r²SCAN+rVV10 gives the reaction Zr-O + H2 → Zr-H + H-O of one molecule with one Zr-O bond in amorphous phase of ZrO2 (at one 2.13 Å bond picked as typical, with the attacked Zr bonded to 6 O, and the leaving O to 3 Zr at angles of 110° and 143° to the bond, before the molecule comes) (remark: a learned potential made the glass) a Bader charge of the attacked Zr of 2.65 e and a Bader charge of the leaving O of -1.28 e.